Calculated properties

At the r²SCAN level, In$_{2}$SnTe$_{3}$S$_{2}$ (P1) (remark: doubtful: the cell and its end members may not have kept one structure) shows an E$_{mix}$ (ref. In$_{2}$SnS$_{5}$ and In$_{2}$SnTe$_{5}$, both P1) of 17.25 meV per atom.